DFT results

Task: estimate the r²SCAN with HSE06 band edges result for In$_2$ZnCu$_2$S$_5$ [Cm, no. 8].
Answer: p-type pinning energy E$_{pin}$(p) − E$_{VBM}$ 0.10 eV and E$_C$ − E$_F$ at the n-type dopability limit 0.18 eV

Task: estimate the r²SCAN with HSE06 band edges result for scheelite-type TcKO$_4$ (remark: only lower bounds).
Answer: p-type pinning energy E$_{pin}$(p) − E$_{VBM}$ 1.78 eV and E$_C$ − E$_F$ at the n-type dopability limit -0.91 eV

Task: estimate the r²SCAN+rVV10 with HSE06 band edges result for 3R-MoSe$_2$ [R3m, no. 160].
Answer: p-type pinning energy E$_{pin}$(p) − E$_{VBM}$ -1.38 eV and E$_C$ − E$_F$ at the n-type dopability limit -0.78 eV

Task: estimate the r²SCAN with HSE06 band edges result for orthorhombic TiY$_2$O$_5$ (remark: only lower bounds).
Answer: p-type pinning energy E$_{pin}$(p) − E$_{VBM}$ 1.34 eV and E$_C$ − E$_F$ at the n-type dopability limit -0.01 eV

Task: estimate the r²SCAN with HSE06 band edges result for SnMg$_2$GeP$_4$ [I$\bar{4}$, no. 82].
Answer: p-type pinning energy E$_{pin}$(p) − E$_{VBM}$ 0.64 eV and E$_C$ − E$_F$ at the n-type dopability limit 0.38 eV

Task: estimate the r²SCAN+rVV10 with HSE06 band edges result for CaB$_5$O$_8$(OH)·H$_2$O [P2$_1$/c, no. 14] (remark: only lower bounds).
Answer: p-type pinning energy E$_{pin}$(p) − E$_{VBM}$ 1.99 eV

Task: estimate the r²SCAN+rVV10 with HSE06 band edges result for trigonal Te [P3121].
Answer: p-type pinning energy E$_{pin}$(p) − E$_{VBM}$ -0.62 eV and E$_C$ − E$_F$ at the n-type dopability limit -0.13 eV

Task: estimate the r²SCAN+rVV10 with HSE06 band edges result for Cd$_3$TeS$_2$ [Fdd2, no. 43].
Answer: p-type pinning energy E$_{pin}$(p) − E$_{VBM}$ -0.06 eV and E$_C$ − E$_F$ at the n-type dopability limit -0.64 eV

Task: estimate the r²SCAN+rVV10 with HSE06 band edges result for CdInPSe [R3m].
Answer: p-type pinning energy E$_{pin}$(p) − E$_{VBM}$ 0.51 eV and E$_C$ − E$_F$ at the n-type dopability limit -0.47 eV

Q: What does r²SCAN+rVV10 with HSE06 band edges give for CdAg$_2$GeTeSe$_3$ [Cm, no. 8]?
A: The p-type pinning energy E$_{pin}$(p) − E$_{VBM}$ is 0.04 eV and the E$_C$ − E$_F$ at the n-type dopability limit is 0.12 eV.

Task: estimate the r²SCAN with HSE06 band edges result for TiSc$_2$CaO$_6$ [R3, no. 146] (remark: only lower bounds).
Answer: p-type pinning energy E$_{pin}$(p) − E$_{VBM}$ 2.04 eV and E$_C$ − E$_F$ at the n-type dopability limit 0.78 eV

Task: estimate the r²SCAN+rVV10 with HSE06 band edges result for Sr2ZnBiP [P21/m].
Answer: p-type pinning energy E$_{pin}$(p) − E$_{VBM}$ -0.59 eV and E$_C$ − E$_F$ at the n-type dopability limit -0.15 eV